Computed values

Within LAK, a sheet of GeSe (on the lattice of GeTe) is found to have a calculated band gap of 0.96 eV.

Within r2SCAN, LaNbO4 in Cmmm is found to have an electron effective mass of 0.82 m0.

ordered Zr$_{0.5}$Ti$_{0.5}$S$_2$ in P2/c, monoclinic was studied in PBEsol, where its volume per atom equals 20.9 Å^3/atom.

Within LDA, Au$_4$O$_3$S$_3$ in C2, monoclinic (+3% (001) biaxial strain) is found to have a volume per atom of 16.8 Å^3/atom.